First-principles data

r²SCAN gives Zn substituting for Si at the (011) twin boundary in MnP-type NiSi (1.51 solute atoms per nm²) (remark: not checked against measurements; the solute's site lies off the boundary plane) a lowest segregation energy relative to the same kind of site in bulk NiSi (negative if bound) of 0.09 eV.